formula; space group; case; functional; remark; result
polar orthorhombic Pca21 phase of ZrO2 with sulfur on 1.56% of the anion sites; -; Zr32O63S supercell, cell shape and volume relaxed to zero stress; HSE06; not checked against measurements; "Hill-averaged bulk modulus 201 GPa; isotropic aggregate shear modulus, (GV + GR)/2 105 GPa"
cubic Co; Fm-3m; atomic F_ads on the (111) face, F in a mid-terrace hcp site on unreconstructed vicinal (332), coordinated to 3 terrace Co, close-packed B-type steps (triangular microfacet), terrace width 11.3 Å, one F per 7.3 Å of step; RPBE on rescaled PBEsol geometries; -; F site moment, m(F) 0.1 μB
reaction MoCp2Cl2* → Mo(cyclo[CCHCHCHCH])CpCl2* + H* on Mo(110) precovered with 24.0 B per nm²; -; simulation cell of 1.75 nm² in the surface plane; rev-vdW-DF2; "this method missed its lab check on clean surfaces' barriers; the barrier may be too high, as the path starts above the reactants' lowest state; the search may have missed a lower arrangement of the layer; further bonds break past the saddle"; "energy barrier for the surface reaction from the adsorbed initial state 1.48 eV; ETS − E(gas-phase reactant) -0.53 eV"
CdSe; P63mc; (10-10) surface, wurtzite structure, 18.8 Å slab, relaxed in the 1×1 cell, cut between atomic planes 2.50 Å apart, with Cd and Se outermost on both sides, for the Cd atom 0.84 Å below the outermost atom; r2SCAN; -; "atomic displacement along the outward surface normal from the bulk-truncated position -0.63 Å; in-plane displacement from the bulk position 0.45 Å; QTAIM atomic charge 0.75 e; shortest Cd-Se interatomic distance 2.529 Å"
wurtzite AlN; P6_3mc; Hf_{Al}-O_{N} complex, charge +1, spin 1/2, about C1 symmetry, nucleus: Al with 3 N at 1.89 to 1.90 Å and 1 O at 2.02 Å, 2.97 Å from the atom with the most spin; PBEsol on HSE06 geometries; -; "quadrupole coupling constant CQ(²⁷Al) 11.8 MHz; N↑ − N↓ in the atom's Voronoi cell 0.172 electrons"
the aqueous cleavage of the Mo-O bond of MoO2(OH)-OMoO2OH (a cluster model of MoO3) by HF; -; 2 further explicit waters, etchant at 1 mol/L, a path on which the metal first binds the new group; B3LYP-D4/C-PCM; "this method missed its lab check; the metal has fewer neighbors than in many solids, so may react far more easily than its film; the metal may hold too few waters; ωB97M-V's barriers on metals are below measured ones; forms with a further bridge, which can be much lower, were left out"; free-energy increase ΔG at 25 °C between the two states identified by ωB97M-V as setting the barrier 53.7 kJ/mol
post-reactive complex for RhCl3 + SiH2Cl2 → Rh(SiHCl2)Cl2 + HCl (silylation, gas phase); -; multiplicity = 1; r2SCAN-D4//ωB97X-D3(BJ); "not checked against measurements; a ground state's spin is unsure"; enthalpy change from the free reactants at 298 K -154.4 kJ/mol
amorphous In-Ga-O with In:Ga = 2:1; -; "O atom (bonded to 2 In and 1 Ga; 3.04 Å from the defect) at an O vacancy holding one H (charge -1; as H on metal; the missing O was bonded to 1 In and 2 Ga; nearest metals Ga at 1.8 Å, Ga at 2.0 Å, In at 2.4 Å, Ga at 2.8 Å and In at 3.1 Å)"; r2SCAN; "not checked against measurements; a learned potential made the glass; it may ionize in a larger cell; metals trap two of the electrons, and in HSE06 such forms are almost never as stable as charge +1; without the cell's charged background, about 0.2 eV higher per unit of positive charge; with the core hole its sign may differ"; "O 1s binding energy shift without final-state effects, relative to the O average in the defect-free film 0.01 eV; initial-state contribution to the O 1s binding energy shift, referenced to the same atom with no defect present -0.19 eV"
an O vacancy with added S near the interface of orthorhombic Hf0.5Zr0.5O2(100) on amorphous SiO2; -; 0.3 Å into the orthorhombic Hf0.5Zr0.5O2 from interface 1; HSE06; "one site in one model; the defect moves or rebonds away from this site; its depth differs with its charge"; "total spin magnetisation in charge state +4 0.00 μB; nearest-neighbour distance of the S atom (S–O), q = +4 1.553 Å; IAO partial charge on S (charge state +4) 0.94 e"
hydrogen interstitial defect in amorphous In-Ga-Zn oxide of metal composition In:Ga:Zn = 2:2:1; -; sample #3, 168 atoms; r2SCAN + transition-state theory; "a learned potential made the glass; the activation energy is too high, to judge by measurements"; "log10 D (cm²/s) at 100 °C, EF at the CBM, with trapping in charge state -1 -18.1; log10 D (cm²/s) at 200 °C, EF at the CBM, with trapping in charge state -1 -14.6"
decomposition of adsorbed Mo(NH2)(CO)3 to adsorbed Mo(CO)3 and NH2 over the Mo/N-terminated (001) surface of β-Mo2N; -; -; harmonic transition-state theory on rev-vdW-DF2; "this method missed its lab check on barriers; a ligand is bound by another atom than usual"; log₁₀(k_−1/s⁻¹), reverse step, per site with θ = 1 for each reacting adsorbate, T = 300 °C 9.2
amorphous multicomponent oxide with In, Ga and Zn cations in a mole ratio of 3:2:1; -; "Zn atom (bonded to 4 O; 2.98 Å from the defect) at interstitial H (charge +1; as a hydroxyl; nearest metals Ga at 2.5 Å, In at 2.6 Å, In at 2.7 Å, In at 2.8 Å and In at 2.8 Å)"; HSE06 on r2SCAN geometries; "such values missed their lab check; a learned potential made the glass"; C_Q (e²qQ/h) of ⁶⁷Zn 23.5 MHz
H-terminated Ge(111) (one H per surface Ge atom); -; etch step (*Ge)SiH(OH)2 + HF(g) → *GeH + SiHF(OH)2(g) (HF breaking the last Si-Ge back bond), periodic slab with a lateral area of 1.25 nm²; r2SCAN+rVV10; this method missed its lab check on barriers; "Ea (from the adsorbed state) 1.44 eV; ETS (relative to separated reactants) 0.94 eV; reverse barrier height measured from the adsorbed product state 2.35 eV"
wurtzite GaN; P6_3mc; Ca_{Ga}-Sc_{Ga} complex, charge +1, spin 1, about Cs symmetry, nucleus: Ca with 5 N at 2.20 to 2.92 Å, part of the defect, 2.25 Å from the atom with the most spin; r2SCAN on HSE06 geometries; the isotropic part lacks core polarization; "isotropic ⁴³Ca hyperfine coupling a -4.97 MHz; anisotropic ⁴³Ca hyperfine constant b (A∥ = a + 2b) -2.74 MHz"
short-circuited Rh(111)/Hf0.5Zr0.5O2(111)/Rh(111) capacitor with the film in the ferroelectric Pca2_1 phase; -; 6 cation planes thick, ordered alloy, fcc Rh strained to fit the film, abrupt single-domain model, polarization counted from cubic fluorite, with 1 O added for each outermost cation at its top interface; PBEsol on r2SCAN+rVV10 geometries; not checked against measurements; "interface-averaged electron Schottky barrier in the up-polarized state minus that in the down-polarized state 0.08 eV; ΔE (Pup state minus P_down state) -0.50 J m⁻²"
1L SiTe (SnS-type) with a neutral 180° domain wall; -; periodic array of walls, two per 10 cells, starting from a row with the metal above; r2SCAN+rVV10; "not checked against measurements; the gap closes, so it's sensitive to the k-mesh; the wall may be at a saddle, and functionals differ widely"; domain-wall energy per unit length (negative when stripes are favoured) 113.34 meV/Å
Ru(C6H6)(chd)* → Ru(cyclo[CCHCHCHCHCH])(chd)* + H* on the Ru(0001) surface carrying 7.5 adsorbed CO per nm²; -; 1.59 nm² cell, chd: 1,3-cyclohexadiene; harmonic transition-state theory on optB88-vdW//rev-vdW-DF2; the same calculation in rev-vdW-DF2 missed its lab check on clean surfaces' barriers; "decadic logarithm of the forward rate coefficient in s⁻¹ at 200 °C 4.6; decadic logarithm of the forward rate coefficient in s⁻¹ at 300 °C 6.2; decadic logarithm of the forward rate coefficient in s⁻¹ at 400 °C 7.3"
clean, 2×1-reconstructed (001) face of silicon; -; band of the scissor of BH2 bonded to C and Si (one mode per cell) at the reacting site after the step BH3(g) → BH2* + H* (at the two atoms of one dimer (bare Si and bare C)), lateral cell size 2.4 nm²; rev-vdW-DF2; the product may have lower forms; ν̃_harm 1178 cm^-1
amorphous multicomponent oxide with In, Ga and Zn cations in a mole ratio of 2:1:1; -; nearest metal to an H on metal at an O vacancy holding one H (charge +1); LAK ΔSCF on r2SCAN geometries; "not checked against measurements; a learned potential made the glass; without the cell's charged background, about 0.2 eV higher per unit of positive charge; some sites include a lasting rearrangement of the glass"; "average In 3d chemical shift at 9 indium sites from the mean indium binding energy in the defect-free film 0.14 eV; ΔEB(In 3d) relative to the In average in the defect-free film (minimum of 9 In sites) -0.27 eV; XPS binding-energy shift of In 3d from the indium average in the defect-free film (highest value among 9 sites where the probed atom is In) 0.36 eV; In 3d core-level binding energy shift relative to the In average in the defect-free film, averaged over the 6 sites bonded to 4 O and 1 H 0.18 eV; In 3d core-level binding energy shift relative to the In average in the defect-free film, averaged over the 3 sites bonded to 5 O and 1 H 0.07 eV; average Zn 2p chemical shift at 7 zinc sites from the mean zinc binding energy in the defect-free film 0.44 eV"
a-HfO2 (6.7 OH/nm²); -; "C atom (in C6H17HfN2O; bonded to 2 H, N and C; 1.1 Å below the adsorbate-free surface's top heavy atom) of the adsorbed product of the step O-Hf(NEtMe)3* + H2O → O-Hf(NEtMe)2(OH)* + HNEtMe (earlier: Hf(NEtMe)4 binds at O-H and loses NEtMe as HNEtMe), θ = 0.84 nm⁻²"; HSE06 ΔSCF on r2SCAN+rVV10 geometries; "its lab check passed, but had no case like this; one small patch, and a learned potential made the glass; the product may have lower forms"; C 1s core ionization energy (relative to the vacuum level of the surface with no adsorbate, calibrated using one experimental peak) 289.68 eV
Co_Mo with an adjacent Te vacancy in freestanding single-layer 2H-MoTe2; -; -; r2SCAN+rVV10; such values missed their lab check; "(0/-) level relative to the valence band maximum 0.69 eV; (0/-) level's depth below the conduction band minimum 0.48 eV; vacuum-aligned ε(0/-1) -4.39 eV; (-/2-) level relative to the valence band maximum 1.33 eV; (-/2-) level's depth below the conduction band minimum -0.16 eV; vacuum-aligned ε(-1/-2) -3.74 eV"
wurtzite ZnO; -; N_{O}-Li_{i} complex, charge +1, spin 1/2, about Cs symmetry, nucleus: Zn with 3 O at 1.97 to 2.00 Å and 1 N at 1.98 Å, 1.98 Å from the atom with the most spin; r2SCAN on HSE06 geometries; -; "⁶⁷Zn quadrupolar coupling constant CQ 10.7 MHz; N↑ − N↓ in the atom's Voronoi cell 0.032 electrons"
B1 MgO; -; F_{O}-F_{O} complex, charge 0, atom: F with 4 Mg at 1.92 to 2.34 Å, part of the defect; HSE06 ΔSCF on r2SCAN geometries; such values missed their lab check, which had only other elements; F 1s core-level binding energy shift relative to substitutional F on the O site in charge state +1 -2.17 eV
heavily iodine-doped In2O3 (Ia-3) with 4.17% oxygen-site substitution (1.9×10²¹ cm⁻³); -; periodically repeated neutral dopants, lattice constants fixed at the undoped r2SCAN values, no SOC; HSE06 on r2SCAN geometries; not checked against measurements; "penetration of the Fermi level into the rigid conduction band of the undoped host filled with as many electrons 1.708 eV; Fermi-level density of states N(EF) for the same number of electrons in rigid host bands 2.3e+21 per eV per cm³"
wurtzite-structure ZnO with 25% of its cation sites occupied by Be; -; (0001) film biaxially strained by +1%, one Zn36Be12O48 SQS, P reversal in 48 f.u., lowest path found, path unconstrained; r2SCAN+rVV10; not checked against measurements; ferroelectric switching barrier 57.5 meV per formula unit
SiO2 on biaxially strained Si0.75Ge0.25(001) (in-plane lattice constant of Si); -; Si dangling bond (backed by two Si and one Ge, a centre of the Pb family) with added OH near the interface, 0.9 Å from interface 1 on the Si0.75Ge0.25 side; HSE06; one site in one model; total spin magnetisation in charge state 0 0.00 μB
Si–O bond cleavage in SiF3-OSiH3 (a cluster model of SiO2) by HF2⁻ in aqueous solution; -; 2 additional explicit water molecules, 1 M etchant, associative mechanism; ωB97M-V/SMD//B3LYP-D4; "this method missed its lab check; rough, as its top isn't a saddle"; "gas-phase electronic term ΔE‡_gas of the Gibbs energy of activation at 25 °C -44.5 kJ/mol; continuum solvation term of the activation Gibbs energy ΔG‡ at 25 °C 19.6 kJ/mol; ΔZPE‡ at 25 °C 3.0 kJ/mol; thermal enthalpy contribution to the Gibbs free energy of activation at 25 °C 2.4 kJ/mol; ΔG‡ − ΔH‡ at 25 °C (entropic term, −TΔS‡) 45.7 kJ/mol"
SiO2 on biaxially strained Si0.5Ge0.5(001) (in-plane lattice constant of Si); -; Si dangling bond (backed by two Si and one Ge, a centre of the Pb family) near the interface, 0.9 Å into the Si0.5Ge0.5 from interface 1, total charge 0, reaction: Si-F + H2O → Si-OH + HF; HISS; "one path at one site in one model; the reactants have a lower arrangement; not checked against measurements"; relative energy of the initial configuration (zero: neutral passivated defect alone + gaseous H2O) 0.16 eV
a shorted capacitor of polar (Pca21) HfO2 (001) between Mo(110) electrodes; -; 8 cation planes thick, bcc Mo strained to fit the film, abrupt single-domain model, polarization counted from cubic fluorite, with 1/2 N added for each outermost cation at its top interface, polarized away from the top interface; r2SCAN+rVV10; not checked against measurements; out-of-plane polarization at the film center normalized to the bulk value 106 %
beta-Si3N4; -; Tc_{Si}, charge +1, spin 1, about Cs symmetry, nucleus: Si with 4 N at 1.71 to 1.75 Å, 3.13 Å from the atom with the most spin; PBEsol on HSE06 geometries; -; N↑ − N↓ in the atom's Voronoi cell 0.009 electrons
initially bare tetragonal SrTiO3(001), SrO-ended, after replacing 5.0 O per nm² by S; -; lateral cell area of 1.21 nm²; r2SCAN+rVV10; -; "average Bader charge on added S atoms bonded to 4 Sr and 1 Ti -1.36 e; mean S-Ti bond length for added S bonded to 4 Sr and 1 Ti 2.607 Å; mean S–Sr distance for added S bonded to 4 Sr and 1 Ti 2.859 Å"
C at the Σ5 (210)[001] symmetric tilt grain boundary in bcc W; -; interstitial, 1.11 solute atoms per nm²; PBEsol + Landauer transport; "the same calculation in r2SCAN missed its lab check on pure metals' clean boundaries; may not be converged"; "solute-induced increase in specific grain boundary resistance 0.1 fΩ m²; specific resistance (resistance × area) 1.43 fΩ m²; average reflection probability R 57.2 %; specific Landauer conductance (per unit area) 0.3998 ×10¹⁵ S/m²"